Simulation summary

r2SCAN+SOC run on La3RhAl3Sn2 (space group P-62m), (10-10) surface, 6.4 Å film (remark: doubtful: it includes the strain energy of another functional's geometry) finished: surface energy σ = 0.9 J/m^2
HSE06 hybrid DFT run on rhombohedral AlGa2In4As7 (space group R3m), neutral point defect Al_{Ga} (site 1 of 2), 56-atom supercell, elemental reference states (remark: doubtful: it includes the strain energy of another functional's geometry) finished: formation energy E_f = -0.3 eV